{"formula": "Cs2LiAlCl6", "sg": "Fm-3m, No. 225", "xc": "rSCAN", "electron effective mass m* [m₀]": 0.51}
{"formula": "Li2CdGeS2Te2", "sg": "Fmm2", "xc": "DFT-HSE06", "electron effective mass m* [m₀]": 0.30}
{"formula": "Al2SSe2", "sg": "Imm2, No. 44", "xc": "DFT-PBEsol", "electron effective mass m* [m₀]": 0.37}
{"formula": "Ra3SrSe4", "sg": "Cmmm, No. 65", "xc": "DFT-r2SCAN", "remark": "doubtful", "electron effective mass m* [m₀]": 0.44}
{"formula": "Mg2SiGeAs4", "sg": "I-4, No. 82", "xc": "LMBJ", "electron effective mass m* [m₀]": 0.56}
{"formula": "LiScTe2", "sg": "P-3m1", "xc": "TASK", "electron effective mass m* [m₀]": 0.67}
{"formula": "ScSb3SeTe5", "sg": "R3m, No. 160", "xc": "vdW-DF2", "electron effective mass m* [m₀]": 0.18}
{"formula": "Ga3BP3As", "sg": "Amm2, No. 38", "xc": "DFT-r2SCAN", "electron effective mass m* [m₀]": 0.29}